When BaZnGe [P6_3/mmc, hexagonal] (+2.4% biaxial strain in the (0001) plane, other dimensions held) is calculated with r2SCAN, the mean distance to the nearest neighbour is 2.937 Å, the shortest distance from Zn to its first shell of neighbours is 2.615 Å and the longest distance from Zn to its first shell of neighbours is 2.615 Å.
When Hg8S6SeTe [R3m, rhombohedral] (on the lattice of Cd8S6SeTe) is calculated with r2SCAN, the mean distance to the nearest neighbour is 2.574 Å and the mean distance from the Hg site to its 4 nearest neighbours is 2.599 Å.
We ran r2SCAN on AuZn [P4/nmm, tetragonal] (on the lattice of AuAl) and found that its mean distance to the nearest neighbour is 2.583 Å and its mean distance from the Zn site to its 10 nearest neighbours is 2.804 Å.
When SrLa2Cu [P4mm, tetragonal] (on the lattice of SrLa2Ag) is calculated with PBEsol, the mean distance to the nearest neighbour is 3.275 Å and the mean distance from the Cu site to its 8 nearest neighbours is 3.208 Å.
When AgCNS [R3m] (+1.5% uniaxial strain along [1-100], other dimensions held) is calculated with r2SCAN, the mean distance to the nearest neighbour is 1.547 Å, the shortest distance from S to its first shell of neighbours is 1.657 Å and the longest distance from S to its first shell of neighbours is 1.657 Å.
We ran r2SCAN on Zr5Zn [P-62m, hexagonal] (+0.75% shear strain between [1-100] and [11-20]) and found that its mean distance to the nearest neighbour is 3.047 Å, its shortest distance from Zr to its first shell of neighbours is 2.975 Å and its longest distance from Zr to its first shell of neighbours is 3.240 Å.
When WTaMoRu [P4mm] (on the lattice of TiTaMoRu) is calculated with r2SCAN, the mean distance to the nearest neighbour is 2.697 Å and the mean distance from the W site to its 8 nearest neighbours is 2.724 Å.
When RbGaPH [P6_3mc, hexagonal] (on the lattice of RbAlPH) is calculated with r2SCAN, the mean distance to the nearest neighbour is 2.098 Å and the mean distance from the Ga site to its first shell of neighbours is 1.635 Å.
We ran r2SCAN on CaMgZn2Al2 [P-3m1, trigonal] (on the lattice of BaMgZn2Al2) and found that its mean distance to the nearest neighbour is 2.803 Å and its mean distance from the Ca site to its 14 nearest neighbours is 3.547 Å.
We ran HSE06 on Sr3Sc2Cu2O5S2 [I4/mmm, tetragonal] (on the lattice of Sr3Sc2Cu2O5Se2) and found that its mean distance to the nearest neighbour is 2.297 Å and its mean distance from the S site to its 4 nearest neighbours is 2.472 Å.
We ran r2SCAN on MgZn2SeTe2 [Imm2, orthorhombic] (+4.5% shear strain between [100] and [010]) and found that its mean distance to the nearest neighbour is 2.547 Å, its shortest distance from Zn to its first shell of neighbours is 2.472 Å and its longest distance from Zn to its first shell of neighbours is 2.652 Å.
We ran r2SCAN on ScO2 [P-1] (+3% uniaxial strain along [001], other dimensions held) and found that its mean distance to the nearest neighbour is 1.918 Å, its shortest distance from Sc to its first shell of neighbours is 2.045 Å and its longest distance from Sc to its first shell of neighbours is 2.325 Å.
When Fr2CsH3 [I4/mmm, tetragonal] (on the lattice of Fr2RbH3) is calculated with r2SCAN, the mean distance to the nearest neighbour is 3.147 Å and the mean distance from the Cs site to its 6 nearest neighbours is 3.165 Å.
We ran r2SCAN on CsNS3 [R3m] (on the lattice of FrNS3) and found that its mean distance to the nearest neighbour is 2.027 Å and its mean distance from the Cs site to its 16 nearest neighbours is 3.871 Å.
When lead telluride [P6_3/mmc, hexagonal] (+1.6% uniaxial strain along [11-20], other dimensions held) is calculated with HSE06, the mean distance to the nearest neighbour is 3.293 Å, the shortest distance from Te to its first shell of neighbours is 3.293 Å and the longest distance from Te to its first shell of neighbours is 3.299 Å.
When Mo3Rh2Pt [P4/mmm, tetragonal] (on the lattice of V3Rh2Pt) is calculated with r2SCAN, the mean distance to the nearest neighbour is 2.646 Å and the mean distance from the Mo site to its 12 nearest neighbours is 2.680 Å.
When Cd3GeN [Pm-3m, cubic] (on the lattice of Mg3GeN) is calculated with r2SCAN, the mean distance to the nearest neighbour is 2.294 Å and the mean distance from the Cd site to its 2 nearest neighbours is 2.118 Å.
When Al3PAsSb [P3m1] (+2.4% biaxial strain in the (11-20) plane, other dimensions held) is calculated with r2SCAN, the mean distance to the nearest neighbour is 2.491 Å, the shortest distance from P to its first shell of neighbours is 2.412 Å and the longest distance from P to its first shell of neighbours is 2.515 Å.
We ran r2SCAN on gold [Fm-3m, cubic] (+3% uniaxial strain along [110], other dimensions held) and found that its mean distance to the nearest neighbour is 2.916 Å, its shortest distance from Au to its first shell of neighbours is 2.916 Å and its longest distance from Au to its first shell of neighbours is 3.004 Å.
When Sr2Mg2SiGe [P4mm, tetragonal] (-2.25% uniaxial strain along [110], other dimensions held) is calculated with r2SCAN, the mean distance to the nearest neighbour is 2.948 Å, the shortest distance from Sr to its first shell of neighbours is 3.272 Å and the longest distance from Sr to its first shell of neighbours is 3.425 Å.
When chalcopyrite zinc germanium phosphide [I-42d, tetragonal] (+1.12% shear strain between [100] and [001]) is calculated with r2SCAN, the mean distance to the nearest neighbour is 2.337 Å, the shortest distance from Zn to its first shell of neighbours is 2.356 Å and the longest distance from Zn to its first shell of neighbours is 2.364 Å.
We ran r2SCAN on In3Al2As5 [I-4m2, tetragonal] (on the lattice of In3Al2P5) and found that its mean distance to the nearest neighbour is 2.464 Å and its mean distance from the As site to its 4 nearest neighbours is 2.482 Å.
We ran r2SCAN on cobalt sulfarsenide [Pmn2_1, orthorhombic] (+2.4% shear strain between [010] and [001]) and found that its mean distance to the nearest neighbour is 2.266 Å, its shortest distance from S to its first shell of neighbours is 2.228 Å and its longest distance from S to its first shell of neighbours is 2.340 Å.
We ran r2SCAN on tantalum nitride [Pm-3m, cubic] (on the lattice of WN) and found that its mean distance to the nearest neighbour is 2.054 Å and its mean distance from the Ta site to its 4 nearest neighbours is 2.054 Å.